amorphous Ga-Zn oxide (Ga:Zn = 1:1), O atom (bonded to 1 Ga and 2 Zn; 3.48 Å from the defect) at an O vacancy holding one H (charge -1; as H on metal; the missing O was bonded to 2 Ga and 2 Zn; nearest metals Ga at 1.3 Å, Zn at 1.8 Å, Zn at 2.1 Å, Zn at 3.2 Å and Zn at 3.4 Å) by r²SCAN (remark: such values missed their lab check; a learned potential made the glass; metals trap two of the electrons, and in HSE06 such forms are almost never as stable as charge +1) => ¹⁷O quadrupolar coupling constant C_Q 4.31 MHz, asymmetry parameter η of the electric field gradient tensor 0.54
non-crystalline In–Ga–Zn oxide with [In]:[Ga]:[Zn] = 3:1:2, O atom (bonded to 2 Ga and 1 Zn; 2.99 Å from the defect) at an O vacancy holding one H (charge +1; as H on metal; the missing O was bonded to 2 In and 2 Zn; nearest metals Zn at 1.8 Å, In at 2.1 Å, In at 2.5 Å, Zn at 2.6 Å and In at 3.1 Å) by HSE06 on r²SCAN geometries (remark: such values missed their lab check; a learned potential made the glass) => ¹⁷O quadrupolar coupling constant C_Q 5.50 MHz
non-crystalline In–Ga–Zn oxide with [In]:[Ga]:[Zn] = 3:2:1, O atom (neighbours In at 2.13 Å (which has 5 O), Zn at 2.15 Å (4 O), In at 2.17 Å (5 O), In at 2.18 Å (5 O); 2.94 Å from the defect) at an O vacancy holding one H (charge -1; as H on metal; the missing O was bonded to 3 In and 1 Ga; nearest metals Ga at 2.0 Å, In at 2.3 Å, In at 2.3 Å, In at 2.8 Å and Zn at 3.5 Å) by HSE06 on r²SCAN geometries (remark: such values missed their lab check; a learned potential made the glass; it may ionize in a larger cell; metals trap two of the electrons, and in HSE06 such forms are almost never as stable as charge +1; includes a lasting rearrangement of the glass) => ¹⁷O quadrupolar coupling constant C_Q 3.46 MHz, asymmetry parameter η of the electric field gradient tensor 0.18
amorphous InGaZnO4 of low density (4.75 g/cm³), O atom (bonded to 1 In and 2 Ga; 2.80 Å from the defect) at an O vacancy holding one H (charge +1; as H on metal; the missing O was bonded to 2 In and 1 Ga; nearest metals Ga at 1.8 Å, In at 2.3 Å, In at 2.7 Å, Zn at 3.2 Å and In at 3.5 Å) by LAK on r²SCAN geometries (remark: such values missed their lab check; a learned potential made the glass) => ¹⁷O quadrupolar coupling constant C_Q 5.07 MHz
non-crystalline In–Ga–Zn oxide with [In]:[Ga]:[Zn] = 2:1:1, O atom (bonded to 2 In and 2 Zn; 3.28 Å from the defect) at interstitial H (charge +1; as a hydroxyl; nearest metals In at 2.6 Å, In at 2.8 Å, Ga at 2.8 Å, In at 2.9 Å and Ga at 3.1 Å) by LAK on r²SCAN geometries (remark: such values missed their lab check; a learned potential made the glass) => ¹⁷O quadrupolar coupling constant C_Q -2.16 MHz
non-crystalline In–Ga–Zn oxide with [In]:[Ga]:[Zn] = 4:1:1, O atom (bonded to 3 In; 2.41 Å from the defect) at interstitial H (charge +1; as a hydroxyl; nearest metals In at 2.3 Å, In at 2.6 Å, Zn at 2.6 Å, In at 2.6 Å and In at 2.8 Å) by r²SCAN (remark: such values missed their lab check; a learned potential made the glass) => ¹⁷O quadrupolar coupling constant C_Q 5.35 MHz, asymmetry parameter η of the electric field gradient tensor 0.29
amorphous In₂O₃ (a-In₂O₃), O atom (bonded to 3 In at 2.04 to 2.18 Å), melt-quench model no. 1, without defects by LAK on r²SCAN geometries (remark: such values missed their lab check; a learned potential made the glass) => ¹⁷O quadrupolar coupling constant C_Q 3.11 MHz
amorphous In-Ga-Zn oxide (In:Ga:Zn = 1:1:2), O atom (of a hydroxyl; neighbours Ga at 1.87 Å (which has 4 O), Zn at 1.93 Å (4 O); H at 1.012 Å; 1.01 Å from the defect) at interstitial H (charge +1; as a hydroxyl; nearest metals Zn at 2.3 Å, Ga at 2.4 Å, Ga at 2.7 Å, Zn at 2.9 Å and Zn at 3.1 Å) by r²SCAN (remark: such values missed their lab check; a learned potential made the glass; includes a lasting rearrangement of the glass; the sign means little, as η is near 1) => ¹⁷O quadrupolar coupling constant C_Q 4.79 MHz, asymmetry parameter η of the electric field gradient tensor 0.81
non-crystalline In–Ga–Zn oxide with [In]:[Ga]:[Zn] = 1:3:6, O atom (bonded to 1 Ga and 3 Zn; 3.04 Å from the defect) at an O vacancy holding one H (charge +1; as H on metal; the missing O was bonded to 2 Ga and 2 Zn; nearest metals Ga at 1.9 Å, Zn at 2.1 Å, Zn at 2.5 Å, Ga at 3.0 Å and Zn at 3.1 Å) by HSE06 on r²SCAN geometries (remark: such values missed their lab check; a learned potential made the glass) => ¹⁷O quadrupolar coupling constant C_Q -3.10 MHz
amorphous Ga-Zn oxide (Ga:Zn = 5:1), O atom (bonded to 2 Ga and 1 Zn; 2.78 Å from the defect) at interstitial H (charge -1; as H on metal; nearest metals Ga at 1.5 Å, Ga at 2.0 Å, Ga at 3.2 Å, Zn at 3.3 Å and Ga at 3.6 Å) by LAK on r²SCAN geometries (remark: such values missed their lab check; a learned potential made the glass; usually not the lowest form at this charge; includes a lasting rearrangement of the glass) => ¹⁷O quadrupolar coupling constant C_Q 4.59 MHz
amorphous In-Zn-O with In:Zn = 1:1, O atom (bonded to 4 In; 3.49 Å from the defect) at interstitial H (charge +1; as a hydroxyl; nearest metals Zn at 2.3 Å, Zn at 2.5 Å, In at 2.7 Å, Zn at 2.7 Å and In at 2.9 Å) by HSE06 on r²SCAN geometries (remark: such values missed their lab check; a learned potential made the glass; includes a lasting rearrangement of the glass) => ¹⁷O quadrupolar coupling constant C_Q -0.85 MHz
amorphous In-Ga-O with In:Ga = 1:5, O atom (bonded to 2 In and 2 Ga at 1.86 to 2.36 Å), melt-quench model no. 1, without defects by HSE06 on r²SCAN geometries (remark: such values missed their lab check; a learned potential made the glass) => ¹⁷O quadrupolar coupling constant C_Q -3.30 MHz
amorphous Ga-Zn oxide (Ga:Zn = 1:2), O atom (bonded to 1 Ga and 2 Zn at 1.80 to 1.93 Å), defect-free, quenched sample 1 by LAK on r²SCAN geometries (remark: such values missed their lab check; a learned potential made the glass) => ¹⁷O quadrupolar coupling constant C_Q 4.82 MHz
amorphous In-Zn-O with In:Zn = 2:1, O atom (bonded to 3 In; 2.52 Å from the defect) at interstitial H (charge -1; as H on metal; nearest metals In at 1.9 Å, In at 1.9 Å, In at 3.0 Å, In at 3.1 Å and In at 3.4 Å) by r²SCAN (remark: such values missed their lab check; a learned potential made the glass; the structure isn't a minimum in HSE06; usually not the lowest form at this charge) => ¹⁷O quadrupolar coupling constant C_Q 3.62 MHz, asymmetry parameter η of the electric field gradient tensor 0.16
amorphous In-Ga oxide (In:Ga = 2:1), O atom (bonded to 1 In and 2 Ga; to 3 In and 1 Ga without the defect; 2.45 Å from the defect) at an O vacancy holding one H (charge -1; as H on metal; the missing O was bonded to 3 In and 1 Ga; nearest metals In at 1.7 Å, Ga at 2.2 Å, In at 2.2 Å, Ga at 2.5 Å and Ga at 3.5 Å) by r²SCAN (remark: such values missed their lab check; a learned potential made the glass; metals trap two of the electrons, and in HSE06 such forms are almost never as stable as charge +1) => ¹⁷O quadrupolar coupling constant C_Q -5.81 MHz, asymmetry parameter η of the electric field gradient tensor 0.77
non-crystalline In–Ga–Zn oxide with [In]:[Ga]:[Zn] = 1:2:1, O atom (neighbours Ga at 1.82 Å (which has 4 O), In at 2.06 Å (4 O), In at 2.24 Å (5 O); 3.21 Å from the defect) at an O vacancy (charge +2; the missing O was bonded to 2 Ga and 1 Zn; nearest metals Zn at 2.1 Å, Ga at 2.7 Å, Ga at 2.9 Å, Ga at 3.3 Å and Ga at 3.3 Å) by LAK on r²SCAN geometries (remark: such values missed their lab check; a learned potential made the glass; includes a lasting rearrangement of the glass; the sign means little, as η is near 1) => ¹⁷O quadrupolar coupling constant C_Q 4.45 MHz, asymmetry parameter η of the electric field gradient tensor 0.93
non-crystalline In–Ga–Zn oxide with [In]:[Ga]:[Zn] = 1:3:2, O atom (bonded to 3 Ga; 3.74 Å from the defect) at interstitial H (charge -1; as a hydroxyl; nearest metals Ga at 2.4 Å, Zn at 2.6 Å, In at 3.0 Å, Ga at 3.1 Å and Zn at 3.3 Å) by HSE06 on r²SCAN geometries (remark: such values missed their lab check; a learned potential made the glass; metals trap two of the electrons, and in HSE06 such forms are almost never as stable as charge +1; includes a lasting rearrangement of the glass) => ¹⁷O quadrupolar coupling constant C_Q 5.58 MHz
non-crystalline In–Ga–Zn oxide with [In]:[Ga]:[Zn] = 1:1:4, O atom (bonded to 4 Zn at 1.95 to 1.99 Å), melt-quench model no. 1, without defects by LAK on r²SCAN geometries (remark: such values missed their lab check; a learned potential made the glass) => ¹⁷O quadrupolar coupling constant C_Q 2.46 MHz
amorphous In-Ga oxide (In:Ga = 1:1), O atom (bonded to 1 In and 2 Ga; 3.09 Å from the defect) at an O vacancy holding one H (charge +1; as H on metal; the missing O was bonded to 1 In and 2 Ga; nearest metals Ga at 1.8 Å, In at 2.0 Å, Ga at 2.7 Å, Ga at 3.0 Å and In at 3.2 Å) by LAK on r²SCAN geometries (remark: such values missed their lab check; a learned potential made the glass) => ¹⁷O quadrupolar coupling constant C_Q 5.28 MHz
amorphous In-Ga-Zn oxide (In:Ga:Zn = 3:1:1), O atom (bonded to 3 In and 1 Zn at 1.93 to 2.24 Å), defect-free, quenched sample 2 by r²SCAN with semicore states (remark: such values missed their lab check; a learned potential made the glass) => ¹⁷O quadrupolar coupling constant C_Q 3.56 MHz
non-crystalline In–Ga–Zn oxide with [In]:[Ga]:[Zn] = 10:1:1, O atom (bonded to 4 In; 2.80 Å from the defect) at an O vacancy holding two H (charge +2; as one H on metal and a hydroxyl; the missing O was bonded to 2 In, 1 Ga and 1 Zn; nearest metals In at 2.1 Å, Zn at 2.2 Å, In at 2.2 Å, Ga at 2.4 Å and Ga at 3.7 Å) by HSE06 on r²SCAN geometries (remark: such values missed their lab check; a learned potential made the glass) => ¹⁷O quadrupolar coupling constant C_Q 2.90 MHz
amorphous In-Ga oxide (In:Ga = 1:2), O atom (bonded to 1 In and 2 Ga; 3.77 Å from the defect) at interstitial H (charge +1; as a hydroxyl; nearest metals Ga at 2.4 Å, Ga at 2.5 Å, In at 2.6 Å, In at 2.9 Å and In at 3.1 Å) by HSE06 on r²SCAN geometries (remark: such values missed their lab check; a learned potential made the glass) => ¹⁷O quadrupolar coupling constant C_Q 6.73 MHz
non-crystalline In–Ga–Zn oxide with [In]:[Ga]:[Zn] = 2:2:1, O atom (bonded to 3 In and 1 Zn at 2.09 to 2.15 Å), melt-quench model no. 2, without defects by r²SCAN (remark: such values missed their lab check; a learned potential made the glass) => ¹⁷O quadrupolar coupling constant C_Q -1.90 MHz, asymmetry parameter η of the electric field gradient tensor 0.35
amorphous In-Zn oxide (In:Zn = 1:3), O atom (bonded to 1 In and 3 Zn; 2.94 Å from the defect) at an O vacancy (charge 0; the missing O was bonded to 1 In and 3 Zn; nearest metals Zn at 1.8 Å, Zn at 1.8 Å, Zn at 1.8 Å, In at 2.2 Å and Zn at 3.1 Å) by r²SCAN (remark: such values missed their lab check; a learned potential made the glass; includes a lasting rearrangement of the glass) => ¹⁷O quadrupolar coupling constant C_Q -1.65 MHz, asymmetry parameter η of the electric field gradient tensor 0.62